Computed values

Task: estimate the PBEsol+U result for TaZnLaSrO6 [F-43m, #216].
Answer: computed minimum direct energy gap 3.232 eV